MgCdIn<sub>4</sub>O<sub>8</sub> (C2/m, #12), neutral indium monovacancy (4-fold site), 28-atom cell, from the pure elements by MACE-MPA-0 (machine-learned potential) → formation enthalpy 7.23 eV
scheelite-type YVO4 (I41/a), neutral Y vacancy, 24-atom cell, from the pure elements by HSE06 (remark: doubtful: it includes the strain energy of another functional's geometry) → formation enthalpy 16.26 eV
Ca<sub>3</sub>Ga<sub>4</sub>Al<sub>2</sub> (C2/m, #12), neutral gallium monovacancy (4-fold site), 27-atom cell, from the pure elements by r2SCAN → formation enthalpy 1.53 eV
Ti<sub>4</sub>WC<sub>4</sub>N (R-3m, #166), neutral nitrogen-on-carbon antisite defect (next to 3 Ti and 3 W), 40-atom cell, from the pure elements by MACE-MPA-0 (machine-learned potential) → formation enthalpy -0.97 eV